With rev-vdW-DF2, we obtain for PF3 on I-precovered Rh(111) (4.0 I/nm²) (surface cell area 1.01 nm²) (remark: this method missed its lab check on clean surfaces) an adsorption energy (negative if bound) of -1.71 eV and a change in adsorption energy from the clean surface (positive if weaker) of 0.10 eV. Calculations on calcium- and zirconium-codoped wurtzite AlN, with 8.33% and 8.33% of cation sites occupied, respectively ((0001)-oriented film at -2% biaxial strain, single Al40Ca4Zr4N48 special quasirandom structure) with PBEsol (remark: not checked against measurements) yield a longitudinal sound speed along c at open circuit of 9.59 km/s. With PBEsol, we obtain for wurtzite AlN with 8.33% Yb on the cation sublattice (σ = 0, single SQS configuration, Al44Yb4N48) (remark: the same calculation in r2SCAN+rVV10 missed its lab check) an electromechanical coupling kt² of 10.1 %. Calculations on the Ge-C pair (Ge_{Si}–C_{i}) in Si (charge -1, spin 1/2, about Cs symmetry, nucleus: Si with 4 Si at 2.36 to 2.43 Å, 5.72 Å from the atom with the most spin) with HSE06 (remark: the isotropic part lacks core polarization) yield an isotropic ²⁹Si hyperfine coupling a of -71.9 MHz and an axial ²⁹Si hyperfine coupling b (A∥ = a + 2b) of -3.73 MHz. With HSE06, we obtain for the F-Li pair (F_{O}–Li_{Zn}) in monoclinic InGaZnO4 (P2/m) (Ga and Zn ordered in rows, charge +2, spin 1, on the O site with 3 In and 1 Zn at a mean 2.12 Å, about C1 symmetry, nucleus: Ga with 5 O at 1.85 to 2.09 Å, 1.97 Å from the atom with the most spin, mean of 2 alike) (remark: the isotropic part lacks core polarization) an isotropic ⁶⁹Ga hyperfine coupling a of -33.5 MHz and an axial ⁶⁹Ga hyperfine coupling b (A∥ = a + 2b) of 0.54 MHz. With DD-PBE0 on HSE06 geometries, we obtain for the O-H pair (O_{C}–H_{i}) in 4H-SiC (P63mc) (4H polytype, charge 0, spin 1/2, on the quasi-cubic site of C, about C1 symmetry, nucleus: Si with 1 H at 1.74 Å and 3 C at 1.86 to 1.89 Å, with the most spin) (remark: this charge is never the stable one; the isotropic part lacks core polarization) an isotropic ²⁹Si hyperfine coupling a of -402 MHz and an axial ²⁹Si hyperfine coupling b (A∥ = a + 2b) of -45.9 MHz. With r2SCAN with HSE06 band edges, we obtain for an Al interstitial defect in GaP (remark: a lower state may be missing; the guest may have taken a host atom's site; an unsure finite-size correction) a transition level above valence band (+3/+1) of 0.57 eV and a transition level below conduction band (+3/+1) of 1.69 eV. Calculations on Pca2₁ HfO2 with 6.25% Al on cation sites, compensated by vacancies on 1.56% of O sites (at zero stress, single quasirandom Hf30Al2O63 supercell without domain walls, tensor axes: 1 long axis, 3 along P (P = 0 in fluorite)) with HSE06 (remark: not checked against measurements) yield a piezoelectric constant d33 of -1.4 pm/V, a piezoelectric constant d31 of -5.5 pm/V, a piezoelectric constant d32 of -1.5 pm/V, a piezoelectric constant d15 of -5.9 pm/V, a piezoelectric constant d24 of 9.6 pm/V and a piezoelectric constant d33,f of a clamped film (along c) of -3.04 pm/V. With PBEsol + Boltzmann transport with a constant relaxation time, we obtain for YCuP2 (P4/nmm) (r2SCAN structure) (remark: the same calculation in r2SCAN missed its lab check on Hall coefficients for a constant mean free path; the mean Hall coefficient's sign depends on the scattering that is assumed; so anisotropic that a polycrystal's value can lie far from the mean) an ordinary weak-field Hall coefficient at 295 K (negative if electron-like) (field along a) of -4.92 ×10⁻¹⁰ m³/C, an ordinary weak-field Hall coefficient at 295 K (negative if electron-like) (field along c) of 0.413 ×10⁻¹⁰ m³/C and an ordinary weak-field Hall coefficient at 295 K (negative if electron-like) (averaged over directions) of -3.15 ×10⁻¹⁰ m³/C. Calculations on GaN:P (wurtzite, 4.17% of anion sites substituted) (fully relaxed Ga48P2N46 supercell) with r2SCAN+rVV10 yield a mean Born effective charge of Ga (perpendicular to c) of 2.64 e, a mean Born effective charge of Ga (along c) of 2.79 e, a mean Born effective charge of N (perpendicular to c) of -2.68 e, a mean Born effective charge of N (along c) of -2.81 e, a mean Born effective charge of P (perpendicular to c) of -1.57 e and a mean Born effective charge of P (along c) of -2.14 e. With transition-state theory on r2SCAN+rVV10, we obtain for bis(2,4-dimethylpentadienyl)ruthenium adsorbed on a full inhibitor layer of aniline (bound by aniline → C6H6N* + ½ H2; 1.9 per nm²) on pristine Ru(0001) (1.57 nm² surface unit cell, gas-phase pressure of 10 Pa) (remark: not checked against measurements; with estimated vibrations) a log10 of the equilibrium fractional coverage by the intact molecule, ignoring reactions (250 °C) of -5.2. Calculations on the band of the O-H stretch of hydrogen-bonded OH bonded to two Hf (one mode per cell) at the reacting site after the step O-H* + SiMe2(NMe2)2 → O-SiMe2(NMe2)* + HNMe2 on OH-covered monoclinic HfO2(-111) (2.3 terminal OH nm⁻², 2.3 bridging OH nm⁻²) (cell area 1.3 nm²) with r2SCAN+rVV10 (remark: not checked against measurements; the product may have lower forms) yield an infrared intensity (per cell, field normal to the surface) of 25 km/mol.